| compound | space group | theory | result | experiment |
|---|---|---|---|---|
| LiZr2NbIn2 intermetallic | P4/mmm | GGA-PBEsol | calculated density 7.05 g cm⁻³; DOS(EF) 0.78 per eV per atom | - |
| rubidium lanthanum selenide (RbLaSe3) | Pmmn | r2SCAN+rVV10 | calculated density 4.91 g cm⁻³; E_hull (compound itself excluded from the hull) 52 meV per atom; cohesive energy of the solid 4.28 eV per atom | - |
| sodium indium oxide (NaInO2) | R-3m | r2SCAN+rVV10 | calculated density 5.77 g cm⁻³; E_hull (compound itself excluded from the hull) -181 meV per atom; cohesive energy of the solid 4.30 eV per atom | - |
| scandium iodide (ScI3) | R-3 | vdW-DF-cx | calculated density 4.80 g cm⁻³; E_hull (compound itself excluded from the hull) -230 meV per atom | density = 4.65 g/cm³ |
| HfOBr2 | Immm | r²SCAN | calculated density 5.71 g cm⁻³; E_hull (compound itself excluded from the hull) 160 meV per atom; cohesive energy of the solid 5.23 eV per atom | - |
| Ge3(BO3)N3 | P63/m | r²SCAN | calculated density 4.29 g cm⁻³; cohesive energy of the solid 5.16 eV per atom | - |
| strontium platinum nitride (SrPtN) | P4/mmm | r²SCAN | calculated density 8.64 g cm⁻³; E_hull (compound itself excluded from the hull) 21 meV per atom; cohesive energy of the solid 4.89 eV per atom; DOS(EF) 0.31 per eV per atom | - |
| PtTl intermetallic | P63/mmc | r²SCAN | calculated density 15.25 g cm⁻³; E_hull (compound itself excluded from the hull) -43 meV per atom; cohesive energy of the solid 4.07 eV per atom; DOS(EF) 0.30 per eV per atom | - |
| hafnium chromium boride (HfCrB4) | Cmmm | r²SCAN | calculated density 8.54 g cm⁻³; E_hull (compound itself excluded from the hull) 22 meV per atom; cohesive energy of the solid 6.46 eV per atom; DOS(EF) 0.24 per eV per atom | - |
| SiPCl | P3m1 | r2SCAN+D4 | calculated density 2.31 g cm⁻³; E_hull (compound itself excluded from the hull) 23 meV per atom | - |
| nickel beryllium silicide (Ni3Be2Si4) | P-3m1 | r²SCAN | calculated density 4.66 g cm⁻³; E_hull (compound itself excluded from the hull) 61 meV per atom; cohesive energy of the solid 4.80 eV per atom; DOS(EF) 0.34 per eV per atom | - |
| magnesium iridium hydride (Mg3IrH4) | C2/m | r²SCAN | calculated density 4.55 g cm⁻³; cohesive energy of the solid 3.00 eV per atom; DOS(EF) 0.123 per eV per atom | - |